transition-state theory on rev-vdW-DF2//r2SCAN+rVV10 gives the reaction [C6H6N]* + MoF6 → F* + [C6H6N]MoF5* at a full inhibitor layer of aniline (bound by aniline → C6H6N* + ½ H2; 2.6 per nm²) on bare Mo(110) (1.54 nm² cell, gas at 10 Pa) (remark: not checked against measurements; each molecule is taken to wait as the bound ion; the adsorbed precursor is ionized, so this holds only at about one per cell; the product can fall back, so it assumes a further step that takes 1 s; with estimated vibrations) a log10 of the net rate per site in s⁻¹ at 250 °C, ignoring competing reactions of -5.4, a log10 of the net rate per site in s⁻¹ at 400 °C, ignoring competing reactions of -4.5 and a log10 of the net rate per site in s⁻¹ at 550 °C, ignoring competing reactions of -5.4.